First-principles data

Crystal	Case	Method	Remark	Result
C2H5* on Mo(110)	1.12 nm² cell	optB88-vdW//rev-vdW-DF2	-	mean energy of formation per adsorbate from CH4(g) and H2(g) at 6.2 per nm² 0.82 eV; mean energy of formation per adsorbate from CH4(g) and H2(g) at 8.0 per nm² 1.13 eV; mean energy of formation per adsorbate from CH4(g) and H2(g) at 8.9 per nm² 1.34 eV
H interstitial defect in a low-density amorphous InGaZnO4 network (5.53 g cm⁻³)	mean over samples	HSE06 (relaxed in HSE06) + transition-state theory with r2SCAN prefactors	a learned potential made the glass; the activation energy is too high, to judge by measurements	lg(D / cm² s⁻¹) at 100 °C, Fermi level at EC, with trapping at charge -1 -19.1; lg(D / cm² s⁻¹) at 200 °C, Fermi level at EC, with trapping at charge -1 -15.4; lg(D / cm² s⁻¹) at 300 °C, Fermi level at EC, with trapping at charge -1 -13.0; lg(D / cm² s⁻¹) at 400 °C, Fermi level at EC, with trapping at charge -1 -11.3